DFT-HSE06 run on nitrogen incorporated in place of oxygen in the amorphous InGaZnO₄ network, O site with Ga–O = 1.92 Å and Zn–O = 1.94, 1.99, 2.06 Å before defect formation, EF = E_CBM, chemical potentials from ½N₂ and ½O₂ (remark: a learned potential made the glass; not checked against measurements, and a related check on crystals missed; one site in one model) finished: energy of formation for charge state +1 = 5.98 eV, energy of formation for charge state -1 = 3.57 eV
RPBE//rev-vdW-DF2 run on COH_ads on molybdenum (321) (remark: the same calculation in rev-vdW-DF2 missed its lab check) finished: ΔEf (vs. CH₄(g), H₂O(g), H₂(g)) = 1.68 eV
r2SCAN+rVV10//rev-vdW-DF2 run on chain-C6 adsorbed on Al-terminated RuAl(100), chain-C6: a chain of bare carbon atoms (remark: the same calculation in rev-vdW-DF2 missed its lab check) finished: formation energy (reference species: CH₄(g), H₂(g)) = 12.89 eV
RPBE run on the Ir vacancy on fcc Ir(331), ideal cut (remark: not checked against measurements) finished: formation energy relative to the bulk = 0.72 eV
rev-vdW-DF2 run on Ti(CH3NCH2)(N(CH3)2)Cl2 adsorbed on Si-terminated C54-TiSi2(111) (remark: this method missed its lab check) finished: formation energy relative to Ti(s), CH₄(g), NH₃(g), HCl(g) and H₂(g) = -0.97 eV
DFT-r2SCAN run on a Si vacancy near the interface of SiO2 on Si(001) under 1.5% biaxial tension, 2.1 Å into the Si from interface 1, at a site bonded to 4 Si, Fermi level at the VBM of Si, against Si (remark: one site in one model; a lower state of another sort isn't counted; not checked against measurements) finished: formation energy for a defect charge of -1 = 2.86 eV
DFT-HSE06 run on interstitial H near the interface of orthorhombic HfO2(100) on amorphous SiO2, 0.8 Å into the amorphous SiO2 from interface 2, bonded to 1 O at charge +1, bonded to 2 Hf at charge -1, Fermi level at the VBM of orthorhombic HfO2, against H2 molecules (remark: one site in one model; its depth differs with its charge; not checked against measurements) finished: formation energy for a defect charge of -1 = 5.46 eV
DFT-r2SCAN run on N_O in amorphous In-Zn oxide (In:Zn = 1:3), four-coordinate oxygen site, bonds before substitution 2.08, 2.11 and 2.35 Å to In and 2.15 Å to Zn, εF at the CBM, ½N₂ and ½O₂ as references (remark: a learned potential made the glass; not checked against measurements, and a related check on crystals missed; one site in one model) finished: energy of formation for charge state +1 = 3.68 eV, energy of formation for charge state -1 = 4.32 eV
r2SCAN+rVV10//rev-vdW-DF2 run on cyclo[CH(O)CHCHCHCHCH]* on Ru(101̄1) (remark: the same calculation in rev-vdW-DF2 missed its lab check) finished: ΔEf (vs. H₂O(g), CH₄(g), H₂(g)) = 4.65 eV
r2SCAN+rVV10//rev-vdW-DF2 run on CHCHCCH_ads on rhodium (111) (remark: the same calculation in rev-vdW-DF2 missed its lab check; the slab's lower magnetic state isn't used) finished: formation energy (reference species: CH₄(g), H₂(g)) = 4.16 eV
DFT-r2SCAN run on Cl_i in a-In-Ga-Zn-O (In:Ga:Zn = 4:2:3), site average, EF at the conduction-band edge, referenced to ½Cl₂ (remark: a learned potential made the glass; not checked against measurements) finished: energy of formation for charge state -1 = -0.78 eV
DFT-HSE06 run on single hydrogen atom at an oxygen vacancy site in amorphous In-Ga-Zn oxide, cation ratio In:Ga:Zn = 1:1:2, mean over 6 sites with 1 In + 1 Ga + 2 Zn around the site, Fermi level at the conduction band minimum, against ½O2 and ½H2 (remark: a learned potential made the glass; not checked against measurements) finished: energy of formation for charge state +1 = 3.29 eV
RPBE//rev-vdW-DF2 run on CH₂C(CH)NH₂* on the Mo/N-terminated β-Mo₂N(001) surface (remark: the same calculation in rev-vdW-DF2 missed its lab check; the program warned about an electronic state) finished: ΔEf (vs. CH₄(g), NH₃(g), H₂(g)) = 3.18 eV
DFT-r2SCAN run on N on O's site in amorphous In-Zn oxide (In:Zn = 5:1), mean over sites, Fermi level at the conduction band minimum, against ½N2 and ½O2 (remark: a learned potential made the glass; not checked against measurements, and a related check on crystals missed; a single hole may be bound too weakly) finished: energy of formation for charge state 0 = 4.61 eV
rev-vdW-DF2 run on CH3C(CH2)N adsorbed on Al/Ni-terminated NiAl(110) (remark: this method missed its lab check) finished: ΔEf (vs. CH₄(g), NH₃(g), H₂(g)) = 2.68 eV
DFT-r2SCAN run on W vacancy in amorphous W₂N, mean value over the sites sampled (remark: not checked against measurements; a learned potential made the glass; sites were chosen for an easy hop of the host's atom) finished: E_vac^f (reference: elemental bulk W) = 0.77 eV